the aqueous cleavage of the Si-Si bond of Si(OH)3-Si(SiH3)3 (a cluster model of silicon) by HF (3 further explicit waters, etchant at 1 mol/L, associative path) was studied in ωB97M-V/SMD//B3LYP-D4 (remark: this method missed its lab check; in ωB97M-V/SMD it lies below a neighboring minimum, so is no barrier from that side), where its free energy of the third activated complex (H transfer) relative to the sum of the individual reactant free energies at 25 °C equals 26.0 kJ/mol.

Within optB88-vdW//rev-vdW-DF2, NHN(ads) → N2(ads) + H(ads) on the Ir(100) surface (remark: the same calculation in rev-vdW-DF2 missed its lab check) is found to have a transition-state energy relative to the adsorbed reactant of 0.99 eV.